First-principles data

the RPA on the volume (on r2SCAN's orbitals) predicts that In2IrLa in Cmcm, no. 63 has an equilibrium volume V0 within the random phase approximation (RPA) of 23.08 A^3/atom.